compound & case & method & remark & desorption energy of the etch product [eV] \\
\hline
(100) facet of LiF & reaction Li(tfac)* → Li vacancy + Li(tfac)(g) (tfac = trifluoroacetylacetonate) at a top Li atom (originally bonded to 5 F), 1.18 nm² surface cell & HSE06-D3(BJ)//r²SCAN+rVV10 & not checked against measurements & 2.65 \\